First-principles data

According to harmonic transition-state theory on optB88-vdW//rev-vdW-DF2, the reaction Mo(CH3NCH2)* → Mo* + CH3NCH2* on Mo/Si-terminated tetragonal MoSi2(110) (remark: the same calculation in rev-vdW-DF2 missed its lab check on barriers; the saddle has no imaginary mode on a rigid slab) has a log10 kf(200 °C) in s⁻¹ of 5.3, a log10 kf(300 °C) in s⁻¹ of 6.5, a log10 kf(400 °C) in s⁻¹ of 7.3 and a common logarithm of the rate constant of the back reaction in s⁻¹ per site, at 300 °C and unit coverages of 6.8.